δ-AuSn (P63/mmc) by LDA (VWN) → electronic density of states near the Fermi level (within about 0.2 eV) 0.330 states/eV per atom, Fermi velocity averaged over the Fermi surface 11.56 10⁵ m/s